NiPtF2 (space group R-3m) was studied in r2SCAN+rVV10, where its formation energy equals -1.18 eV per atom.
Within HSE06, the (10-10) surface plane of C40 CrSi₂ (space group P6₂22, #180) (top layer 2 Si, then Si, from the bulk band edges) is found to have an ionization potential of 4.70 eV.
Within r2SCAN, the (100) surface plane of Al₁₂Si (space group Im-3, #204) (top layer 4 Al, then 4 Al and, on the other side, top layer Al₄Si, then 4 Al) is found to have a mean surface energy of 0.90 J/m² and a mean tensile surface stress averaged over directions of 1.2 N/m.
Migration of the calcium interstitial in Ca₂Hf₇O₁₆ (space group R-3, #148) (ion charge: 2, path: the easiest) was studied in HSE06 on a learned potential's paths, where its migration barrier equals 1.52 eV.
Within r2SCAN+U, the (100) surface of Ba2CoWO6 (space group Fm-3m) (ending in half a plane of Ba over O) is found to have a moment within spheres of topmost atoms (Co) of 2.54 μB.
Within r2SCAN, the (110) surface plane of MgTiCo₄ (space group F-43m, #216) (top layer MgTiCo₂, then 2 Co and, on the other side, top layer 2 Co, then MgTiCo₂) is found to have a mean surface energy of 2.22 J/m² and a mean tensile surface stress averaged over directions of 1.0 N/m.
Fluorine at the sulfur position in 8H-ZnS (on the 2b lattice site, (x, y, z) = (1/3, 2/3, 0.84)) was studied in r2SCAN with HSE06 band edges (remark: further charges may be stable), where its transition level above valence band (+1/-1) equals 2.55 eV and its transition level below conduction band (+1/-1) equals 0.84 eV.
The selenium self-interstitial in ordered ZnTe₀.₅Se₀.₅ (space group Cm, #8) was studied in r2SCAN+rVV10 with HSE06 band edges, where its transition level above valence band (+2/0) equals 0.22 eV, its transition level below conduction band (+2/0) equals 1.89 eV, its transition level above valence band (0/-2) equals 2.09 eV and its transition level below conduction band (0/-2) equals 0.02 eV.
The random-alloy phase of SrHfₓZr₁₋ₓO₃ (x = 0.5) (space group I4/mcm, #140) was studied in r2SCAN (remark: The cell didn't keep the structure that is given, since the atoms of one kind of site moved 0.35 Å together, so its values are those of a distorted form), where its formation energy equals -3.62 eV per atom.
Within r2SCAN, the (001) surface plane of YMn₂Ge₂ (space group I4/mmm, #139) (top layer Y, then Ge and 2 Mn) is found to have a work function of 2.61 eV.
A vacancy on the sulfur sublattice in Bi₂Se₂S (space group Pnma, #62) was studied in HSE06 (remark: further charges may be stable), where its transition level above valence band (+2/-2) equals 1.27 eV and its transition level below conduction band (+2/-2) equals 0.26 eV.
Within r2SCAN+rVV10, the (01-15) surface plane of Sb₂TeSe₂ (space group R-3m, #166) (top layer Se, then Sb₂Te) is found to have an outer atoms move out from slab middle (Se) of -0.09 Å.
Within r2SCAN, a neutral vacancy on the niobium sublattice in Nb₂Se₃ (space group P2₁/m, #11) (lattice site 2e, (x, y, z) = (0.32, 0.25, 0.5), at the Nb-rich chemical potential) is found to have a unrelaxed formation energy of 2.54 eV.
GaTi₈N₄ (space group I4/m, #87) was studied in r2SCAN, where its calculated band gap equals 0.00 eV.
Within r2SCAN, a random alloy of Sc5Ge0.75Sn2.25 (space group P63/mcm) is found to have a mixing energy of 13.4 meV/atom, an interaction parameter of 0.190 eV per shared site, a density of 5.02 g/cm³ and a volume above Vegard's law of 0.2 %.
The (0001) surface of CeMgGa (space group P-62m) (ending in Ce3Ga over Mg3Ga2) was studied in r2SCAN, where its work function equals 3.06 eV.